DFT results

Cd diffusion along the Σ5 (210)[001] symmetric tilt grain boundary in fcc Cu was studied in r²SCAN (remark: this method missed its lab check; may depend on the cell's width), where its energy of the segregated solute minus that at its most stable site in bulk Cu equals -0.85 eV.